Calculated properties

r2SCAN+rVV10 run on Cl-covered Ge(111), reaction SiH4(g) + Cl* → H* + SiH3Cl(g) (exchange with a surface group; the two bonds swap partners) at a surface Ge atom, 1.25 nm² cell finished: H-Ge bond length of the newly formed bond in the product = 1.53 Å